Simulation summary

crystal & system & theory & result \\
\hline
aqueous-phase [Ti(C$_9$H$_6$NO)(OH)$_3$(H$_2$O)] & distorted octahedral, singlet, ligand bound by 1 phenolic O and 1 ring N; ligand, in any protonation state: 8-hydroxyquinolinate & ωB97M-V/SMD//B3LYP-D4 with no outer waters & orbital energy of the HOMO -8.073 eV; lowest unoccupied MO energy (orbital may be spatially diffuse) -0.061 eV; continuum-model energy of solvation -112.2 kJ/mol; total dipole moment 10.00 D \\
aqueous-phase [Sn(C$_6$H$_6$O$_7$)(OH)$_2$(H$_2$O)$_2$] & distorted octahedral, singlet, ligand bound by 1 alcohol O and 1 carboxyl O, protonated at carboxyl O ×2; ligand, in any protonation state: citrate & ωB97M-V/SMD//B3LYP-D4 with no outer waters & orbital energy of the HOMO -10.057 eV; lowest unoccupied MO energy (orbital may be spatially diffuse) 0.230 eV; continuum-model energy of solvation -233.0 kJ/mol; total dipole moment 15.68 D \\
aqueous [Pd(C2H3O2)(H2O)3]⁺ & square planar, singlet, ligand bound by 1 carboxyl O; ligand, in any protonation state: acetate & ωB97M-V/SMD//B3LYP-D4 with no outer waters & orbital energy of the HOMO -10.527 eV; lowest unoccupied MO energy (orbital may be spatially diffuse) -0.649 eV; continuum-model energy of solvation -320.9 kJ/mol; molecular dipole moment referenced to the center of mass 10.54 D \\
[SbF(OH)$_4$]2− in water & singlet complex with a distorted square-pyramidal structure & ωB97M-V/SMD//B3LYP-D4 with no outer waters & orbital energy of the HOMO -8.104 eV; lowest unoccupied MO energy (orbital may be spatially diffuse) 1.141 eV; continuum-model energy of solvation -891.3 kJ/mol; molecular dipole moment referenced to the center of mass 2.58 D \\
aqueous [Ni(C6H5N3)(H2O)5]²⁺ & octahedral, triplet, ligand bound by 1 ring N, protonated at ring N; ligand, in any protonation state: benzotriazole & ωB97M-V/SMD//B3LYP-D4 with no outer waters & orbital energy of the HOMO -9.302 eV; lowest unoccupied MO energy (orbital may be spatially diffuse) 0.203 eV; continuum-model energy of solvation -815.1 kJ/mol; molecular dipole moment referenced to the center of mass 10.68 D \\
[TiO(C$_2$H$_2$O$_4$)(H$_2$O)$_4$]²⁺(aq) & distorted octahedral, singlet, ligand bound by 1 carboxyl O, protonated at carboxyl O ×2; ligand, in any protonation state: oxalate & ωB97M-V/SMD//B3LYP-D4 with no outer waters & orbital energy of the HOMO -11.829 eV; lowest unoccupied MO energy (orbital may be spatially diffuse) -0.268 eV; continuum-model energy of solvation -903.1 kJ/mol; molecular dipole moment referenced to the center of mass 7.58 D \\
[Ga(C$_2$H$_4$NO$_2$)(OH)(H$_2$O)$_3$]+ in water & octahedral, singlet, ligand bound by 1 amine N and 1 carboxyl O; ligand, in any protonation state: glycinate & ωB97M-V/SMD//B3LYP-D4 with no outer waters & orbital energy of the HOMO -10.366 eV; lowest unoccupied MO energy (orbital may be spatially diffuse) 0.386 eV; continuum-model energy of solvation -396.1 kJ/mol; molecular dipole moment referenced to the center of mass 10.22 D \\
[Pd(NH$_2$OH)$_2$(H$_2$O)$_2$]²⁺(aq) & square planar, singlet, ligand bound by 2 amine N, protonated at O on N ×2; ligand, in any protonation state: hydroxylamine & ωB97M-V/SMD//B3LYP-D4 with no outer waters & orbital energy of the HOMO -10.543 eV; lowest unoccupied MO energy (orbital may be spatially diffuse) -0.448 eV; continuum-model energy of solvation -912.0 kJ/mol; molecular dipole moment referenced to the center of mass 5.71 D \\
[Nb(C$_6$H$_5$O$_7$)(OH)$_3$]- in aqueous media & distorted octahedral, singlet, ligand bound by 1 alcohol O and 2 carboxyl O, protonated at carboxyl O; ligand, in any protonation state: citrate & ωB97M-V/SMD//B3LYP-D4 with no outer waters & orbital energy of the HOMO -10.091 eV; lowest unoccupied MO energy (orbital may be spatially diffuse) 0.353 eV; continuum-model energy of solvation -256.9 kJ/mol; molecular dipole moment referenced to the center of mass 8.66 D \\
aqueous-phase [TiCl$_4$(H$_2$O)$_2$] & octahedral coordination, spin singlet & ωB97M-V/SMD//B3LYP-D4 with no outer waters & orbital energy of the HOMO -10.635 eV; lowest unoccupied MO energy (orbital may be spatially diffuse) -1.481 eV; continuum-model energy of solvation -99.2 kJ/mol; total dipole moment 12.01 D \\
[Ru(C$_7$H$_5$O$_2$)(H$_2$O)$_5$]²⁺(aq) & octahedral, doublet, ligand bound by 1 carboxyl O; ligand, in any protonation state: benzoate & ωB97M-V/SMD//B3LYP-D4 with no outer waters & orbital energy of the HOMO -9.639 eV; lowest unoccupied MO energy (orbital may be spatially diffuse) -1.546 eV; continuum-model energy of solvation -925.9 kJ/mol; molecular dipole moment referenced to the center of mass 18.38 D \\
triply charged cation [Au(C$_6$H$_5$N$_3$)(H$_2$O)$_3$]³⁺ in water & square planar, singlet, ligand bound by 1 ring N, protonated at ring N; ligand, in any protonation state: benzotriazole & ωB97M-V/SMD//B3LYP-D4 with no outer waters & orbital energy of the HOMO -9.799 eV; lowest unoccupied MO energy (orbital may be spatially diffuse) -2.935 eV; continuum-model energy of solvation -1858.0 kJ/mol; molecular dipole moment referenced to the center of mass 10.36 D \\
aqueous C3H4NS⁺ & singlet; ligand, in any protonation state: thiazole & ωB97M-V/SMD//B3LYP-D4 with no outer waters & orbital energy of the HOMO -10.525 eV; lowest unoccupied MO energy (orbital may be spatially diffuse) 0.057 eV; continuum-model energy of solvation -249.9 kJ/mol; molecular dipole moment referenced to the center of mass 4.07 D \\
aqueous C3H12N2²⁺ & singlet, protonated at amine N ×2; ligand, in any protonation state: 1,3-diaminopropane & ωB97M-V/SMD//B3LYP-D4 with no outer waters & orbital energy of the HOMO -12.292 eV; lowest unoccupied MO energy (orbital may be spatially diffuse) 1.026 eV; continuum-model energy of solvation -908.0 kJ/mol; molecular dipole moment referenced to the center of mass 2.41 D \\
[Cr(HO$_2$)$_2$(H$_2$O)$_4$]+ in water & octahedral, quartet, ligand bound by 2 O, protonated at O ×2; ligand, in any protonation state: peroxide & ωB97M-V/SMD//B3LYP-D4 with no outer waters & orbital energy of the HOMO -9.669 eV; lowest unoccupied MO energy (orbital may be spatially diffuse) 0.468 eV; continuum-model energy of solvation -394.3 kJ/mol; molecular dipole moment referenced to the center of mass 10.75 D \\
[MoO$_3$(C$_2$H$_2$O$_3$)]2− in water & distorted trigonal bipyramidal, singlet, ligand bound by 1 alcohol O and 1 carboxyl O; ligand, in any protonation state: glycolate & ωB97M-V/SMD//B3LYP-D4 with no outer waters & orbital energy of the HOMO -9.527 eV; lowest unoccupied MO energy (orbital may be spatially diffuse) 0.979 eV; continuum-model energy of solvation -833.9 kJ/mol; molecular dipole moment referenced to the center of mass 5.05 D \\
[Co(CHO$_2$)(H$_2$O)$_5$]+ in water & octahedral, quartet, ligand bound by 1 carboxyl O; ligand, in any protonation state: formate & ωB97M-V/SMD//B3LYP-D4 with no outer waters & orbital energy of the HOMO -10.114 eV; lowest unoccupied MO energy (orbital may be spatially diffuse) 0.494 eV; continuum-model energy of solvation -356.3 kJ/mol; molecular dipole moment referenced to the center of mass 11.93 D \\
triply charged cation [Ru(C$_3$H$_4$N$_2$)(H$_2$O)$_5$]³⁺ in water & octahedral, doublet, ligand bound by 1 ring N, protonated at ring N; ligand, in any protonation state: pyrazole & ωB97M-V/SMD//B3LYP-D4 with no outer waters & orbital energy of the HOMO -10.057 eV; lowest unoccupied MO energy (orbital may be spatially diffuse) -1.973 eV; continuum-model energy of solvation -1834.4 kJ/mol; molecular dipole moment referenced to the center of mass 9.95 D \\
aqueous [Zn(HPO4)(H2O)5] & octahedral, singlet, ligand bound by 1 phosphoryl O, protonated at phosphoryl O; ligand, in any protonation state: phosphate & ωB97M-V/SMD//B3LYP-D4 with no outer waters & orbital energy of the HOMO -9.653 eV; lowest unoccupied MO energy (orbital may be spatially diffuse) 0.449 eV; continuum-model energy of solvation -317.3 kJ/mol; total dipole moment 24.48 D \\
aqueous [Hg(C3H3O4)(OH)(H2O)2] & distorted seesaw, singlet, ligand bound by 1 carboxyl O, protonated at carboxyl O; ligand, in any protonation state: malonate & ωB97M-V/SMD//B3LYP-D4 with no outer waters & orbital energy of the HOMO -10.533 eV; lowest unoccupied MO energy (orbital may be spatially diffuse) 0.295 eV; continuum-model energy of solvation -120.5 kJ/mol; total dipole moment 8.65 D \\
[Al(HO$_2$)(H$_2$O)$_5$]²⁺(aq) & octahedral, singlet, ligand bound by 1 O, protonated at O; ligand, in any protonation state: peroxide & ωB97M-V/SMD//B3LYP-D4 with no outer waters & orbital energy of the HOMO -10.201 eV; lowest unoccupied MO energy (orbital may be spatially diffuse) 0.307 eV; continuum-model energy of solvation -998.3 kJ/mol; molecular dipole moment referenced to the center of mass 11.69 D \\
[SbCl$_4$(H$_2$O)]- in aqueous media & singlet complex with a distorted square-pyramidal structure & ωB97M-V/SMD//B3LYP-D4 with no outer waters & orbital energy of the HOMO -8.723 eV; lowest unoccupied MO energy (orbital may be spatially diffuse) 0.324 eV; continuum-model energy of solvation -233.5 kJ/mol; molecular dipole moment referenced to the center of mass 7.81 D \\
[Al(C$_5$H$_7$O$_2$)(OH)(H$_2$O)$_3$]+ in water & octahedral, singlet, ligand bound by 2 carbonyl O; ligand, in any protonation state: acetylacetonate & ωB97M-V/SMD//B3LYP-D4 with no outer waters & orbital energy of the HOMO -9.201 eV; lowest unoccupied MO energy (orbital may be spatially diffuse) 0.435 eV; continuum-model energy of solvation -293.2 kJ/mol; molecular dipole moment referenced to the center of mass 7.44 D \\
aqueous-phase [Bi(C$_6$H$_5$O$_7$)(H$_2$O)$_4$] & distorted capped trigonal prismatic, singlet, ligand bound by 1 alcohol O and 2 carboxyl O, protonated at carboxyl O; ligand, in any protonation state: citrate & ωB97M-V/SMD//B3LYP-D4 with no outer waters & orbital energy of the HOMO -9.777 eV; lowest unoccupied MO energy (orbital may be spatially diffuse) 0.641 eV; continuum-model energy of solvation -296.2 kJ/mol; total dipole moment 23.73 D \\
[Pt(C$_2$H$_3$N$_3$)(OH)(H$_2$O)$_2$]+ in water & square planar, singlet, ligand bound by 1 ring N, protonated at ring N; ligand, in any protonation state: 1,2,4-triazole & ωB97M-V/SMD//B3LYP-D4 with no outer waters & orbital energy of the HOMO -9.358 eV; lowest unoccupied MO energy (orbital may be spatially diffuse) 0.540 eV; continuum-model energy of solvation -321.0 kJ/mol; molecular dipole moment referenced to the center of mass 5.01 D \\
aqueous [Zr(H2NSO3)(OH)3(H2O)3] & capped octahedral, singlet, ligand bound by 1 sulfuryl O; ligand, in any protonation state: sulfamate & ωB97M-V/SMD//B3LYP-D4 with no outer waters & orbital energy of the HOMO -10.653 eV; lowest unoccupied MO energy (orbital may be spatially diffuse) 0.540 eV; continuum-model energy of solvation -209.7 kJ/mol; total dipole moment 12.99 D \\
aqueous [Cu(C6H15NO3)(H2O)]⁺ & roughly tetrahedral, singlet, ligand bound by 2 alcohol OH and 1 amine N, protonated at alcohol O and coordinated alcohol O ×2; ligand, in any protonation state: triethanolamine & ωB97M-V/SMD//B3LYP-D4 with no outer waters & orbital energy of the HOMO -8.112 eV; lowest unoccupied MO energy (orbital may be spatially diffuse) 0.665 eV; continuum-model energy of solvation -239.4 kJ/mol; molecular dipole moment referenced to the center of mass 2.92 D \\
aqueous [Cu(SO3)(H2O)3] & square pyramidal, doublet, ligand bound by 2 O; ligand, in any protonation state: sulfite & ωB97M-V/SMD//B3LYP-D4 with no outer waters & orbital energy of the HOMO -9.067 eV; lowest unoccupied MO energy (orbital may be spatially diffuse) -0.619 eV; continuum-model energy of solvation -233.8 kJ/mol; total dipole moment 19.38 D \\
aqueous-phase [MoO$_2$(C$_6$H$_4$NO$_2$)(OH)(H$_2$O)] & distorted octahedral, singlet, ligand bound by 1 carboxyl O and 1 ring N; ligand, in any protonation state: picolinate & ωB97M-V/SMD//B3LYP-D4 with no outer waters & orbital energy of the HOMO -10.209 eV; lowest unoccupied MO energy (orbital may be spatially diffuse) -0.394 eV; continuum-model energy of solvation -140.0 kJ/mol; total dipole moment 16.47 D \\
HF in an aqueous medium & singlet & ωB97M-V/SMD//B3LYP-D4 with no outer waters & orbital energy of the HOMO -14.327 eV; lowest unoccupied MO energy (orbital may be spatially diffuse) 2.126 eV; continuum-model energy of solvation -17.9 kJ/mol; total dipole moment 2.17 D \\
aqueous [SiO(H2SiO4)(OH)2]²⁻ & tetrahedral, singlet, ligand bound by 1 O, protonated at O ×2; ligand, in any protonation state: silicate & ωB97M-V/SMD//B3LYP-D4 with no outer waters & orbital energy of the HOMO -9.464 eV; lowest unoccupied MO energy (orbital may be spatially diffuse) 0.753 eV; continuum-model energy of solvation -902.9 kJ/mol; molecular dipole moment referenced to the center of mass 9.31 D \\
aqueous [Ba(C2O4)(H2O)8] & tricapped trigonal prismatic, singlet, ligand bound by 1 carboxyl O; ligand, in any protonation state: oxalate & ωB97M-V/SMD//B3LYP-D4 with no outer waters & orbital energy of the HOMO -9.205 eV; lowest unoccupied MO energy (orbital may be spatially diffuse) 0.304 eV; continuum-model energy of solvation -412.6 kJ/mol; total dipole moment 38.58 D \\